formula & system & theory & remark & result \\
\hline
a-InGaO (In:Ga = 2:1) & no defects, quench #4 & LAK ΔSCF on r2SCAN geometries & such values missed their lab check; a learned potential made the glass & change in the mean binding-energy difference O 1s less In 3d (relative to crystalline In2O3) -0.03 eV; change in the mean binding-energy difference O 1s less Ga 2p (relative to crystalline β-Ga2O3) -0.45 eV \\
a-InZnO (In:Zn = 1:1) & no defects, quench #6 & LAK ΔSCF on r2SCAN geometries & such values missed their lab check; a learned potential made the glass & change in the mean binding-energy difference O 1s less In 3d (relative to crystalline In2O3) -0.08 eV; change in the mean binding-energy difference O 1s less Zn 2p (relative to crystalline ZnO) -0.59 eV \\